DFT results

an O vacancy with added N near the interface of amorphous SiO2 on amorphous InGaZnO4 (model 2), 1.3 Å into the amorphous InGaZnO4 from interface 2 | TASK (remark: one site in one model; one charge is only metastable; the glass itself may hold the carrier; the passivant doesn't stay bonded at the defect; includes a wider rearrangement of the stack; an unsure charge correction; the same calculation in HSE06 missed its lab check) | (+4/+3) charge transition level above the VBM of amorphous InGaZnO₄: -0.13 eV
XeF₂/wz-ZnO(101̄0), hydroxylated (terminal OH: 3.0 nm⁻², bridging OH: 3.0 nm⁻², H₂O: 3.0 nm⁻²), coverage 0.75 per nm², reacted: split into Xe (unbound) and 2 × F (on Zn), 2 Xe-F bonds opened | RPBE-D3//r2SCAN+rVV10 (remark: not checked against measurements; other products may be lower) | reactive adsorption energy from the gas (negative if exothermic): -1.49 eV
one Hf atom on free-standing monolayer 1H-WSe2 with one Se vacancy in the upper face | r2SCAN+rVV10 (remark: this method missed its lab check) | E_ads at the most favorable site, referenced to the isolated atom, positive for binding: 6.54 eV | transition-state energy for penetration relative to the free atom: -1.99 eV | energy relative to bulk Hf at its deepest site: 0.15 eV | formation energy of the pass-through transition state, referenced to bulk Hf: 4.69 eV | energy relative to an adatom on the pristine sheet at its deepest site: -4.76 eV | relative energy of the pass-through transition state (zero: adatom on pristine sheet): -0.22 eV
polar orthorhombic (Pca21) HfO₂ with Sc on 18.8% of the cation sites and compensating vacancies on 4.69% of the O sites, zero external stress, random alloy modelled by one Hf₂₆Sc₆O₆₁ SQS | HSE06 (remark: not checked against measurements; the polar phase is strongly distorted; a more distorted form of the stress-free polar phase is lower) | bulk modulus K (VRH): 191 GPa | VRH shear modulus: 82 GPa
C₂H₅* → C₂H₄* + H* on Mo(111) | RPBE//rev-vdW-DF2 (remark: not checked against measurements) | reaction energy with each species adsorbed separately: -0.29 eV
amorphous Al₂O₃ with 7.2×10¹⁴ OH/cm², reaction O-H* + Hf(MeCp)2Me(OMe) → O-Hf(MeCp)2Me* + MeOH (Hf(MeCp)2Me(OMe) = methoxo(methyl)bis(methylcyclopentadienyl)hafnium), 2.22 nm² of surface per supercell | ωB97M-V//r2SCAN+rVV10 (remark: r2SCAN+rVV10 missed its lab check on barriers; a lower path may exist; includes a rearrangement of the surface; one patch of a glass that a learned potential made; the slab has a lower form) | activation energy from the adsorbed state: 0.81 eV
2H-aluminum nitride, Mn at an interstitial site, q = +1, w/o free-carrier scattering, directional avg. | HSE06 (partly with r2SCAN force constants) + T-matrix and Boltzmann transport (remark: the same calculation in r2SCAN missed its lab check on dopants that give free carriers; the defect's scattering is probably a little low) | defect concentration for a 10% reduction in lattice thermal conductivity at room temperature: 9.9e+18 cm⁻³ | defect concentration for a 50% reduction in lattice thermal conductivity at room temperature: 1.2e+20 cm⁻³
H-terminated Si(001)-(2×1), reaction AsH3(g) + H* → AsH2* + H2(g) (exchange with a surface group; the two bonds swap partners) at a surface Si atom, slab model with a 2.36 nm² lateral cell | r2SCAN+rVV10 | zero-point energy correction to the activation energy from the adsorbed state: -0.08 eV | zero-point correction to ETS, with the separated reactants as the zero of energy: -0.05 eV | change in the pre-reaction adsorption energy on including ZPE: 0.04 eV | zero-point energy correction to the reaction energy from the separated reactants to the separated products: -0.09 eV